Simulation summary

With HSEsol, we obtain for a neutral Ag interstitial in Ag3GaBi3S8 [R-3m] (30 atoms per supercell) a mean density of states in a window of roughly ±0.4 eV centred on EF of 0.187 states/eV per atom. Calculations on the neutral H interstitial in La3GaO [P4/mmm] (25-atom cell, chemical potentials of the pure elements) with MACE-MPA-0 (machine-learned potential) (remark: doubtful: it relaxed to a cell whose proportions differ from the given one's by over 8%) yield a formation energy of -0.63 eV. Calculations on Ti3WAl2 [P4/mmm] with r2SCAN yield a unit-cell parameter a of 3.235 angstrom and a c-axis lattice parameter of 9.226 angstrom. With rVV10, we obtain for CoFCl [P21/m] a cell volume per atom of 17.2 A^3/atom.